Simulation summary

Q: What does MACE-MPA-0 (machine-learned potential) give for CuNi4Sc in F-43m (at 4 GPa)?
A: The V/N is 12 Å^3/atom.

Q: What does B3LYP give for Al6As5Sb in C222 (at 1 GPa)?
A: The computed direct band gap is 2.381 eV.

Task: estimate the HSE result for Mg3CuNi2In3 in P-62m.
Answer: ΔEf -0.1 eV atom⁻¹

Q: What does PET-OMat-S (machine-learned potential) give for zinc-blende beryllium selenide in F-43m ((110) biaxial strain, ε = +1.6%)?
A: The V/N is 18 Å^3/atom.

Q: What does HSE12s+SOC give for Al2CuAg3 in P3m1?
A: The density of electronic states g(E) within roughly 0.2 eV on either side of the Fermi level is 0.219 states/eV per atom.

Q: What does r²SCAN give for InGa2BN4 in Pm?
A: The density ρ is 6.130 g/cm3, the average nearest-neighbour interatomic distance is 1.779 Å, the unit cell dimension a is 5.410 Å, the lattice parameter b is 3.132 Å, the unit-cell parameter c is 5.490 Å and the conventional unit cell angle β is 110.8 °.

Q: What does GGA-PBEsol give for Ga2BaSeSTe2 in Ama2 (remark: doubtful)?
A: The static dielectric constant is 12.

Q: What does LDA+SOC give for ZrHfSe3Te in P3m1?
A: The computed bandgap is 0.0 eV.

Task: estimate the GGA-PBEsol result for beta1-Cu3Al in Fm-3m (-1.5% uniaxial strain along [111]).
Answer: V/N 12 Å^3/atom

Task: estimate the GGA-PBEsol result for ordered Ta0.5Nb0.5Mo in P4/mmm.
Answer: V/N 16 Å^3/atom

Q: What does GGA-PBEsol give for PbGeSi3 in R3m?
A: The V/N is 24 Å^3/atom.

Q: What does GGA-PBEsol give for Ga2ZnCaSi in Imm2?
A: The ΔEf is -0.3 eV atom⁻¹.

Q: What does OFR2 give for In2Ir2B in Immm (remark: doubtful: it includes the strain energy of another functional's geometry)?
A: The ΔEf is -0.3 eV atom⁻¹.

Task: estimate the r²SCAN result for SrCP2 in R-3m.
Answer: density ρ 2.175 g/cm3, average nearest-neighbour interatomic distance 2.007 Å, unit cell dimension a 4.889 Å, unit-cell parameter c 17.87 Å and mean first-shell distance at the P site 1.634 Å

Q: What does r²SCAN give for Ba4N2FCl in R-3m (remark: without LO-TO splitting)?
A: The maximum zone-center phonon frequency (no LO-TO splitting) is 425 cm^-1.

Task: estimate the B3PW91 result for Sr4Po3S in Pm-3m.
Answer: computed bandgap 2.9 eV

Q: What does optB86b-vdW give for HfAgCuMgTe4 in I-4 (remark: doubtful: it includes the strain energy of another functional's geometry)?
A: The ΔEf is -0.4 eV atom⁻¹.

Q: What does PBEsol+DMFT give for MgTiPdIn in F-43m?
A: The computed bandgap is 0.0 eV.

Q: What does HSE give for In2Co3B2 in Cmmm?
A: The net magnetization is 0.5 μ_B/atom.

Task: estimate the r²SCAN result for Sn4MgSeTe4 in I4mm.
Answer: V/N 30 Å^3/atom

Task: estimate the LDA result for Ag3PSe4 in P-43m.
Answer: ΔEf 0.1 eV atom⁻¹

Task: estimate the Stillinger-Weber (force field) result for HgZn2Se2Te in Cm.
Answer: Γ-point frequency of the computational cell's topmost phonon branch 320.2 cm^-1

Task: estimate the PET-OMAD-S (machine-learned potential) result for CaIn2Si2 in P-3m1.
Answer: ΔEf -0.2 eV atom⁻¹

Q: What does GGA-PBEsol give for ordered InP0.4Sb0.6 in R3m?
A: The C44 is 20.43 GPa, the Poisson's ratio (Hill) is 0.302, the empirically estimated Vickers hardness is 3.386 GPa, the polycrystalline P-wave velocity is 3.826 km/s, the transverse wave speed cT in a polycrystalline solid is 2.038 km/s and the θD from the mean sound velocity is 216.3 K.

Q: What does r²SCAN+SOC give for CSi3 in P-6m2?
A: The V/N is 15 Å^3/atom.

Task: estimate the GGA-PBEsol result for KCsSeF6 in P312 (remark: doubtful).
Answer: hole effective mass mh* harmonically averaged over directions 4.389 m_0

Task: estimate the HISS+SOC result for Ru2Ta in I4/mmm.
Answer: computed bandgap 0.0 eV

Q: What does PET-MAD-S 1.6 (machine-learned potential) give for Mo3TiC2N2 in I4/mmm?
A: The ΔEf is -0.4 eV atom⁻¹.

Q: What does r²SCAN give for TaGaSe4 in P2/c?
A: The bulk modulus K is 37 GPa.

Q: What does r²SCAN give for Al3CoRh2Ti3 in P-62m?
A: The V/N is 15 Å^3/atom.

Task: estimate the r²SCAN result for lithium metathiogermanate in Imm2.
Answer: ΔEf -1.0 eV atom⁻¹

Q: What does r²SCAN give for Zn2CdMgS4 in P-42m (remark: without LO-TO splitting)?
A: The maximum zone-center phonon frequency (no LO-TO splitting) is 357 cm^-1.